DFT results

clean TiN(100), RuO4 adsorbed on a full inhibitor layer of 2,2,6,6-tetramethyl-3,5-heptanedione (enol) (bound by Hthd → C11H19O2* + ½ H2; 1.7 per nm²), slab cell with a surface area of 1.78 nm² by r2SCAN+rVV10 (remark: not checked against measurements; its electronic state is in doubt) => molecular adsorption energy (negative if bound) -6.86 eV